First-principles data

HSE06 + spin-orbit coupling run on InAs0.125P0.875/Zn0.3125Mg0.6875Se on InP(110) (remark: this method failed a lab check: barrier for electrons) finished: electron barrier from the first layer into the second = 0.560 eV
HSE06 + spin-orbit coupling run on junction between ZnSTe (Te fraction 0.375) and AlAsP (P fraction 0.75) grown on Ge(110) (remark: this method failed a lab check: barrier for electrons) finished: electron barrier from the first layer into the second = -0.133 eV
HSE06 + spin-orbit coupling run on junction between germanium and SiGe (Ge fraction 0.21875) grown on Si0.03125Ge0.96875(001) finished: electron barrier from the first layer into the second = -0.589 eV, hole barrier from the first layer into the second = 0.432 eV, calculated first layer's gap = 0.714 eV, calculated second layer's gap = 0.557 eV
a dielectric-dependent hybrid + spin-orbit coupling run on junction between β-Al1.25In0.25Ga0.5O3 and β-(Al0.375Ga0.625)2O3 grown on β-Ga2O3(−201) finished: electron barrier from the first layer into the second = -0.205 eV, calculated first layer's gap = 5.96 eV, calculated second layer's gap = 5.73 eV
HSE06 + spin-orbit coupling run on junction between InGaN (In fraction 0.125) and In0.125Al0.25Ga0.625N grown on GaN(0001) finished: electron barrier from the first layer into the second = 0.260 eV, calculated first layer's gap = 2.75 eV, calculated second layer's gap = 3.20 eV
HSE06 + spin-orbit coupling run on junction between InGaSb (In fraction 0.3125) and InAlSb (In fraction 0.6875) grown on In0.25Al0.75Sb(001) finished: electron barrier from the first layer into the second = 0.391 eV, hole barrier from the first layer into the second = 0.0437 eV, calculated first layer's gap = 0.255 eV, calculated second layer's gap = 0.690 eV
HSE06 + spin-orbit coupling run on Al0.5625Ga0.4375Sb/Al0.3125Ga0.6875Sb on GaSb(001) finished: electron barrier from the first layer into the second = -0.138 eV, hole barrier from the first layer into the second = -0.110 eV, calculated first layer's gap = 1.23 eV, calculated second layer's gap = 0.984 eV
HSE06 + spin-orbit coupling run on junction between SiSn (Sn fraction 0.0625) and silicon grown on Ge(001) finished: electron barrier from the first layer into the second = -0.142 eV, hole barrier from the first layer into the second = 0.0657 eV, calculated first layer's gap = 0.545 eV, calculated second layer's gap = 0.469 eV
HSE06 + spin-orbit coupling run on junction between GaAsSb (Sb fraction 0.5625) and Al0.4375Ga0.5625As0.5Sb0.5 grown on InAs(001) finished: electron barrier from the first layer into the second = 0.409 eV, hole barrier from the first layer into the second = 0.250 eV, calculated first layer's gap = 0.287 eV, calculated second layer's gap = 0.947 eV
a dielectric-dependent hybrid + spin-orbit coupling run on junction between β-(In0.125Ga0.875)2O3 and β-Al0.25In0.25Ga1.5O3 grown on β-Ga2O3(010) finished: electron barrier from the first layer into the second = 0.217 eV, calculated first layer's gap = 4.85 eV, calculated second layer's gap = 5.02 eV
HSE06 + spin-orbit coupling run on junction between ZnSTe (Te fraction 0.5625) and gallium arsenide grown on GaAs(110) (remark: this method failed a lab check: barrier for electrons) finished: electron barrier from the first layer into the second = -0.418 eV
HSE06 + spin-orbit coupling run on In0.25Ga0.75As/Al0.0625Ga0.9375As on AlAs0.9375P0.0625(001) finished: electron barrier from the first layer into the second = 0.283 eV, hole barrier from the first layer into the second = 0.144 eV, calculated first layer's gap = 0.948 eV, calculated second layer's gap = 1.38 eV
HSE06 + spin-orbit coupling run on junction between In0.8125Ga0.1875As0.5P0.5 and InAlAs (In fraction 0.6875) grown on In0.625Al0.375As(001) finished: electron barrier from the first layer into the second = 0.143 eV, hole barrier from the first layer into the second = -0.0496 eV, calculated first layer's gap = 0.896 eV, calculated second layer's gap = 0.990 eV
a dielectric-dependent hybrid + spin-orbit coupling run on junction between calcium stannate and potassium niobate grown on CaSnO3(001) (remark: this method failed a lab check: barrier for electrons) finished: electron barrier from the first layer into the second = -1.28 eV
HSE06 + spin-orbit coupling run on junction between gallium arsenide and Al0.3125Ga0.6875As0.625P0.375 grown on GaAs(001) finished: electron barrier from the first layer into the second = 0.270 eV, hole barrier from the first layer into the second = 0.293 eV, calculated first layer's gap = 1.30 eV, calculated second layer's gap = 1.87 eV
HSE06 + spin-orbit coupling run on GaAs/In0.25Al0.4375Ga0.3125As0.875P0.125 on GaAs(001) finished: electron barrier from the first layer into the second = 0.218 eV, hole barrier from the first layer into the second = 0.205 eV, calculated first layer's gap = 1.30 eV, calculated second layer's gap = 1.73 eV
HSE06 + spin-orbit coupling run on junction between In0.6875Al0.3125As0.4375P0.5625 and InGaAs (In fraction 0.5625) grown on InP(110) finished: electron barrier from the first layer into the second = -0.495 eV, hole barrier from the first layer into the second = -0.373 eV, calculated first layer's gap = 1.48 eV, calculated second layer's gap = 0.608 eV
HSE06 + spin-orbit coupling run on junction between GaAsP (P fraction 0.625) and InGaP (In fraction 0.0625) grown on GaP(001) finished: electron barrier from the first layer into the second = -0.000281 eV, hole barrier from the first layer into the second = 0.271 eV, calculated first layer's gap = 1.89 eV, calculated second layer's gap = 2.16 eV
HSE06 + spin-orbit coupling run on junction between In0.625Ga0.375As0.125P0.875 and In0.3125Ga0.6875As0.9375P0.0625 grown on In0.8125Ga0.1875P(001) finished: electron barrier from the first layer into the second = -0.266 eV, hole barrier from the first layer into the second = -0.346 eV, calculated first layer's gap = 1.42 eV, calculated second layer's gap = 0.811 eV
HSE06 + spin-orbit coupling run on junction between InGaP (In fraction 0.5) and In0.375Al0.5Ga0.125As0.875P0.125 grown on GaAs(001) finished: electron barrier from the first layer into the second = 0.0477 eV, hole barrier from the first layer into the second = -0.266 eV, calculated first layer's gap = 1.94 eV, calculated second layer's gap = 1.72 eV
HSE06 + spin-orbit coupling run on junction between Al0.25Ga0.75As0.375P0.625 and gallium arsenide grown on In0.3125Ga0.6875P(001) finished: electron barrier from the first layer into the second = -0.124 eV, hole barrier from the first layer into the second = -0.458 eV, calculated first layer's gap = 1.96 eV, calculated second layer's gap = 1.38 eV
HSE06 + spin-orbit coupling run on junction between SiGe (Ge fraction 0.09375) and SiGe (Ge fraction 0.28125) grown on Si(001) finished: electron barrier from the first layer into the second = 0.0643 eV, hole barrier from the first layer into the second = -0.196 eV, calculated first layer's gap = 1.05 eV, calculated second layer's gap = 0.915 eV
HSE06 + spin-orbit coupling run on junction between MgSSe (Se fraction 0.9375) and Zn0.125Cd0.875S0.875Te0.125 grown on InP(001) finished: electron barrier from the first layer into the second = -1.13 eV, hole barrier from the first layer into the second = -0.714 eV, calculated first layer's gap = 3.54 eV, calculated second layer's gap = 1.70 eV
HSE06 + spin-orbit coupling run on junction between AlGaSb (Al fraction 0.0625) and In0.8125Al0.1875As0.6875Sb0.3125 grown on InAs0.6875Sb0.3125(001) finished: electron barrier from the first layer into the second = -0.468 eV, hole barrier from the first layer into the second = 0.382 eV, calculated first layer's gap = 0.397 eV, calculated second layer's gap = 0.311 eV